Calculated properties

- SiOC(CH₃)(CHC(CH₃)(O))(a) fragmentation to acac(a) + Si(a) on (100)-oriented iridium, acac: acetylacetonate: RPBE//rev-vdW-DF2 (remark: not checked against measurements) reaction energy with each species adsorbed separately -0.05 eV
- OH-terminated SiO₂(101) (α-cristobalite, single silanols, 4.9 OH nm⁻²), etch step (*O)SiCl3 + HCl(g) → *OH + SiCl4(g) (HCl breaking the last Si-O back bond; once the site has reacted with 2 HCl), simulation box with 1.63 nm² in-plane area: HSE06-D3(BJ)//r2SCAN+rVV10 (remark: not checked against measurements) ΔE_ads prior to reaction (< 0 when bound) -0.50 eV, reaction energy from separated reactants to separated products 0.53 eV, relative energy of the adsorbed product state (separated reactants = 0) 0.08 eV, desorption energy of the gas-phase product 0.45 eV
- reactant complex of the gas-phase protolysis MnCp2 + CH3CH2OH → Mn(CH3CH2O)Cp + CpH, sextet: ωB97X-D3(BJ) (remark: a ground state's spin is unsure) relative entropy at 298 K and 1 bar (vs. separated reactants) -153.2 J/(mol K)
- gas-phase oxidative addition TaHCp2 + SiH4 → TaH2(SiH3)Cp2: ωB97X-D3(BJ) Hirshfeld charge of Ta in the first reactant 0.24 e, reacting Si-H bond distance in reactant 2 1.48 Å, Si–H Mayer bond order in the second reactant (reacting bond) 0.96, Hirshfeld charge of the silicon atom in the second reactant 0.29 e
- amorphous gallium zinc oxide with an atomic Ga:Zn ratio of 5:1, Ga atom (bonded to 5 O; 3.34 Å from the defect) at interstitial H (charge +1; as a hydroxyl; nearest metals Ga at 2.4 Å, Ga at 2.5 Å, Ga at 2.9 Å, Ga at 3.0 Å and Ga at 3.0 Å): DFT-r2SCAN (remark: not checked against measurements; a learned potential made the glass; without the cell's charged background, about 0.2 eV higher per unit of positive charge; with the core hole its sign may differ) ΔEB(Ga 1s, initial state) with respect to the pristine-film Ga average -0.14 eV, initial-state gallium 1s core-electron binding energy minus that of the same atom without the defect 0.24 eV
- InPd₂ (No. 62): DFT-HSE06 (remark: not checked against measurements) SF, summed over both spins 23.6 Å⁻², ⟨vF⟩ 8.74 ×10⁵ m/s, N(EF) 0.329 states/(eV atom)
- diamond cubic Si (Fd-3m), Pt on Si's site next to Sn on Si's site, charge -1, spin 1/2, about C1 symmetry: DD-PBE0 on HSE06 geometries (remark: sensitive to the k-mesh) net unpaired spin on all platinum atoms combined 0.21 electrons, net unpaired spin on all silicon atoms combined 0.78 electrons, net unpaired spin on all tin atoms combined 0.01 electrons
- gaseous Hf(MeCp)2Me(OMe), name: methoxo(methyl)bis(methylcyclopentadienyl)hafnium: G0W0@ωB97X-D3(BJ)//ωB97X-D3(BJ) (remark: not checked against measurements) EB of occupied level 1 (numbered from the HOMO, degenerate levels grouped) 8.1 eV, EB of occupied level 2 (numbered from the HOMO, degenerate levels grouped) 8.6 eV, EB of occupied level 3 (numbered from the HOMO, degenerate levels grouped) 9.3 eV, EB of occupied level 4 (numbered from the HOMO, degenerate levels grouped) 10.1 eV, EB of occupied level 5 (numbered from the HOMO, degenerate levels grouped) 10.3 eV, EB of occupied level 6 (numbered from the HOMO, degenerate levels grouped) 12.3 eV